Computed values

With DFT-r2SCAN, we obtain for an O atom (of a hydroxyl; neighbours Ga at 1.88 Å (which has 3 O), In at 2.21 Å (6 O); H at 0.964 Å; 0.96 Å from the defect) at an O vacancy holding two H (charge +2; as one H on metal and a hydroxyl; the missing O was bonded to 1 In, 1 Ga and 1 Zn; nearest metals Ga at 1.8 Å, In at 2.1 Å, Zn at 2.6 Å, Ga at 3.1 Å and Zn at 3.8 Å) in InGaZnO4 in a low-density amorphous state at 4.75 g/cm³ (remark: such values missed their lab check; a learned potential made the glass; the sign means little, as η is near 1) a nuclear quadrupole coupling constant C_Q of ¹⁷O of 7.45 MHz and an EFG asymmetry parameter η of 0.92.